{"compound": "Al7Rh5Sc6", "space_group": "#193", "method": "DFT (r2SCAN)", "reflectance at a wavelength of 450 nm [%]": 45, "reflectance at a wavelength of 550 nm [%]": 51, "reflectance at a wavelength of 633 nm [%]": 59, "reflectance at a wavelength of 650 nm [%]": 60}
{"compound": "SnGe4Te4Se", "space_group": "#160", "method": "r²SCAN+rVV10", "dNN(Sn–Se) [angstrom]": 2.81, "dNN(Ge–Te) [angstrom]": 2.82}
{"compound": "SrMg2Ir", "space_group": "Cmcm", "method": "DFT (r2SCAN)", "calculated electronic band gap [eV]": 0.00}
{"compound": "Ag2Mg7Sr3", "space_group": "#166", "method": "DFT (r2SCAN)", "hyperbolic spectral bandwidth Δ(ħω) [eV]": 0.00, "average interband dielectric loss factor ε″ over the 800–2500 nm band": 36}
{"compound": "In2ZrSc", "space_group": "#123", "method": "DFT (r2SCAN)", "maximum ρλ over the transport axes [×10⁻¹⁶ Ω m²]": 20.3, "transport spin polarization Pt [%]": 4}
{"compound": "La2Pd2Au", "space_group": "Cmmm", "method": "DFT (r2SCAN)", "stiffness coefficient c11 [GPa]": 111, "stiffness coefficient c12 [GPa]": 70.7, "stiffness coefficient c13 [GPa]": 67.7, "stiffness coefficient c22 [GPa]": 135, "stiffness coefficient c23 [GPa]": 49.6, "stiffness coefficient c33 [GPa]": 109}
{"compound": "Cu8K3Te2S4", "space_group": "#12", "method": "DFT (r2SCAN)", "mean K Bader volume [Å^3]": 20.4, "mean Cu Bader volume [Å^3]": 13.0, "mean Te Bader volume [Å^3]": 35.1, "mean S Bader volume [Å^3]": 25.3}
{"compound": "FeBaNaH6", "space_group": "#216", "method": "DFT (r2SCAN)", "Nv at 300 K [per cm³]": 2.8e+21, "valence-band separation Ev1 − Ev2 within the VBM spin channel [eV]": 0.00, "magnitude of the VBM offset between spin channels [eV]": 0.69}